Calculated properties

Compound & System & Method & Si-F Wiberg bond order (bond to the leaving group) & Partial charge on the central Si from IAO population analysis [e] & IAO atomic charge on the departing F atom [e] \\
\hline
second transition state in the aqueous cleavage of the Si-F bond of Si(SiH3)3-F (a cluster model of silicon after a halogen's etch) by water & 4 further explicit waters, in pure water, associative path; at this point: H transfer & ωB97M-V/SMD//B3LYP-D4 & 0.35 & 0.73 & -0.65 \\